Simulation summary

DFT-r2SCAN gives PbNaCl3 (Pm) an electron band mass of 0.74 mₑ.